RbBiCdTe3 in P21/m / r2SCAN+rVV10 / shortest Cd–Te bond length 2.81 Å / shortest Bi–Te bond length 2.96 Å / shortest Rb–Te bond length 3.67 Å
Cs3MnO4 in Imm2 / r2SCAN+U / bulk modulus B 26 GPa
LiRaCuF6 (lithium radium copper fluoride) in P312 / DFT-HSE06 / computed bandgap 4.07 eV
SbI3Br2Cl6 in P-1 / r2SCAN+rVV10 / magnitude of e²qQ/h at the Br site 641 MHz / position of the highest-frequency peak in the bromine NQR spectrum 321 MHz
WRhPt2 intermetallic in Pmmn / DFT-r2SCAN / C_abs/V of a small sphere in water (400–700 nm) 6.6 μm²/μm³ / C_abs/V of a small sphere in water (700–1350 nm) 2.9 μm²/μm³
BaMgCoF7 in P21/c / r2SCAN+U / shortest Co–F bond length 1.82 Å / shortest Mg–F bond length 1.89 Å / shortest Ba–F bond length 2.60 Å
La3Rh2In3Ge (lanthanum rhodium indium germanide) in P-62m / DFT-r2SCAN / ΔEf -0.73 eV atom⁻¹
Y5SbS5 in C2/m / r2SCAN+rVV10 / Y-4d N(EF) per eV per Y atom 0.51 / Sb-5s N(EF) per eV per Sb atom 0.003 / Sb-5p N(EF) per eV per Sb atom 0.087 / S-3p N(EF) per eV per S atom 0.051
CsLaGeI6 in P312 / r2SCAN+rVV10 / Cs 5p orbital occupancy per atom 6.0 / Cs 5p-band center vs. VBM (occupied states) -7.45 eV / La 5d orbital occupancy per atom 1.7 / La 4f orbital occupancy per atom 0.2 / La 4f-band center vs. VBM (occupied states) -0.92 eV / Ge 4s orbital occupancy per atom 2.0
La8SnSb3Te4 in R-3m / r2SCAN+rVV10 / bulk modulus B 57 GPa
InGeF3 in P21/m / DFT-HSE06 / computed minimum direct energy gap 3.77 eV / computed band gap including spin-orbit coupling 3.52 eV
HfNiPdAl intermetallic in P63mc / DFT-r2SCAN / ρλ product along the least favorable axis 17.6 ×10⁻¹⁶ Ω m²
Rb2NpCl8 in C2/m / r2SCAN+U / Np-site μ_spin magnitude (incl. SOC) 2.73 μB / net spin magnetic moment including spin–orbit interaction 2.88 μB per formula unit
LaCeSi3 (lanthanum cerium silicide) in Cmcm / DFT-r2SCAN / La-5d N(EF) per eV per La atom 0.43 / La-4f N(EF) per eV per La atom 0.13 / Ce-5d N(EF) per eV per Ce atom 0.56 / Ce-4f N(EF) per eV per Ce atom 0.65 / Si-3p N(EF) per eV per Si atom 0.20
Y3RhIr2 intermetallic in P4/mmm / DFT-r2SCAN / crystal density 10.5 g cm⁻³
Gd(IO3)3 in P21/c / DFT-HSE06 / computed minimum direct energy gap 4.97 eV / computed band gap including spin-orbit coupling 4.86 eV
Mg6NiFeO8 in Pmmm / r2SCAN+U / electric field gradient Vzz at Ni -2.21 ×10²¹ V/m² / asymmetry parameter of the electric field gradient at Ni 0.39 / magnitude of e²qQ/h at the Ni site 8.64 MHz / position of the highest-frequency peak in the nickel NQR spectrum 4.43 MHz / electric field gradient Vzz at Fe 18.9 ×10²¹ V/m² / asymmetry parameter of the electric field gradient at Fe 0.16
C13H13NO6 in P-1 / r2SCAN+rVV10 / energy above the convex hull 326 meV per atom / atomization energy per atom 4.90 eV atom⁻¹ / crystal density 1.53 g cm⁻³
TaNiGe (tantalum nickel germanide) in P4/nmm / DFT-r2SCAN / shortest Ni–Ge bond length 2.36 Å / shortest Ta–Ge bond length 2.65 Å
Ac4O4Se3 in Amm2 / DFT-r2SCAN / electron effective mass for density of states calculations 0.70 mₑ / effective density of states in the conduction band at 300 K 1.5e+19 per cm³ / energy separation to the next conduction band 1.48 eV / effective mass (holes) 0.56 mₑ / valence band DOS mass 3.8 mₑ / effective valence band density of states (300 K) 1.8e+20 per cm³
Ag3Zn2Ga2 in C2/m / DFT-r2SCAN / reflectance at a wavelength of 450 nm 77 % / reflectance at a wavelength of 550 nm 77 % / reflectance at a wavelength of 633 nm 78 % / reflectance at a wavelength of 650 nm 78 %
YSc2N in R-3m / DFT-r2SCAN / modulus of rigidity 36.5 GPa / modulus of elasticity in tension 94.6 GPa / Poisson's ratio (μ) 0.30 / crystal density 4.03 g cm⁻³ / incompressibility K 76.4 GPa / elastic anisotropy index Aᵁ 2.4
LuSbI6 in C2 / r2SCAN+rVV10 shifted to the HSE06 gap / direct-transition absorption onset at α = 1 × 10⁴ cm⁻¹ 3.12 eV / computed offset of the absorption onset above the band gap 0.10 eV / direct-transition absorption onset at α = 10 × 10⁴ cm⁻¹ 3.23 eV / direct optical absorption coefficient α at λ = 589 nm 0.00 per μm / maximum theoretical PV efficiency for a 0.5-micrometer-thick absorber (direct absorption only) 3.1 %
Cu3Fe2(SeO3)6 in P21/c / DFT-HSE06 / magnitude of the largest Fe magnetic moment within atomic spheres 4.05 μB / magnitude of the largest Cu magnetic moment within atomic spheres 0.77 μB
MnPd5Ga intermetallic in P4/mmm / DFT-r2SCAN / intraband plasma frequency 3.90 eV / rms band velocity at the Fermi level 4.54 ×10⁵ m/s / ρ0 × λ 17.0 ×10⁻¹⁶ Ω m² / ωp,min 3.75 eV / maximum plasma energy ħω_p 3.98 eV / best-axis ρλ 16.1 ×10⁻¹⁶ Ω m²
Li9Al4 intermetallic in C2/m / DFT-r2SCAN / Al 3p orbital occupancy per atom 2.9 / occupied Al 3p band centre relative to EF -1.84 eV
YPd2GeSi in P4/nmm / DFT-r2SCAN / reflectance at a wavelength of 450 nm 42 % / reflectance at a wavelength of 550 nm 50 % / reflectance at a wavelength of 633 nm 64 % / reflectance at a wavelength of 650 nm 64 %
Ti3MnRu2Al3 intermetallic in P-62m / DFT-r2SCAN / ΔEf -0.50 eV atom⁻¹
TmFe4B (thulium iron boride) in P6/mmm / DFT-r2SCAN / Im ε_inter at ħω = 0.5 eV 61 / Im ε_inter at ħω = 0.75 eV 42 / Im ε_inter at ħω = 1 eV 39 / Im ε_inter at ħω = 1.25 eV 35 / Im ε_inter at ħω = 1.5 eV 29 / Im ε_inter at ħω = 2 eV 22
Mo7Cr intermetallic in R-3m / DFT-r2SCAN / shortest Cr–Cr distance 2.68 Å / shortest Mo–Cr bond length 2.70 Å / shortest Mo–Mo distance 2.71 Å
C15H14BrN3O2S in P-1 / r2SCAN+rVV10 / shortest C–S bond length 1.69 Å / shortest C–Br bond length 1.90 Å
Ti5NbCo4 intermetallic in P4/mmm / DFT-r2SCAN / modulus of rigidity 73.9 GPa / modulus of elasticity in tension 191 GPa / Poisson's ratio (μ) 0.29 / crystal density 6.64 g cm⁻³ / incompressibility K 154 GPa / elastic anisotropy index Aᵁ 0.20